[HISS] Ga1 N1, (V_Ga + B_Ga) complex, net spin 3 μB at charge 0 and 2 μB at charge -1, in a metastable form at charge -1 (remark: the spin is unsure; from an extrapolated curve; such barriers missed their lab check, and real ones can be far lower): classical capture barrier from the configuration-coordinate curves (electron capture at charge 0) = 0.73 eV, classical capture barrier from the configuration-coordinate curves (hole capture at charge -1) = 0.61 eV
[DD-r2SCAN] monoclinic HfO2, Mo_i, net spin 1 μB at charge +1 and 0 μB at charge 0 (remark: the spin is unsure; such barriers missed their lab check, and real ones can be far lower): classical capture barrier from the configuration-coordinate curves (electron capture at charge +1) = 0.20 eV, Marcus capture barrier (electron capture at charge +1) = 0.16 eV
[DD-r2SCAN] 4H-SiC, Os_Si, on the quasi-cubic site of Si, net spin 2 μB at charge +2 and 1 μB at charge +1 (remark: such barriers missed their lab check, and real ones can be far lower): classical capture barrier from the configuration-coordinate curves (hole capture at charge +1) = 0.06 eV, Marcus capture barrier (hole capture at charge +1) = 0.06 eV
[HISS] beta-Si3N4 in P63/m, S_N, on the N site with 3 Si neighbours at a mean 1.74 Å, net spin 1 μB at charge -2 and 0 μB at charge -3, in a metastable form at charge -3 (remark: it has rearranged away from the named sites; one charge is never the lowest (negative U); such barriers missed their lab check, and real ones can be far lower): classical capture barrier from the configuration-coordinate curves (electron capture at charge -2) = 0.04 eV, Marcus capture barrier (electron capture at charge -2) = 0.02 eV
[DD-r2SCAN] Si, (Pt_Si + Ga_Si) complex, net spin 1 μB at charge 0 and 0 μB at charge -1 (remark: the spin is unsure; from an extrapolated curve; such barriers missed their lab check, and real ones can be far lower): classical capture barrier from the configuration-coordinate curves (electron capture at charge 0) = 0.07 eV
[DD-r2SCAN] alpha-quartz SiO2 in P3221, Ge on Si's site, net spin 0 μB at charge 0 and 1 μB at charge -1 (remark: the same atoms are lower as another defect; one vibration describes it poorly; from an extrapolated curve; such barriers missed their lab check, and real ones can be far lower): classical capture barrier from the configuration-coordinate curves (electron capture at charge 0) = 0.26 eV, Marcus capture barrier (electron capture at charge 0) = 0.21 eV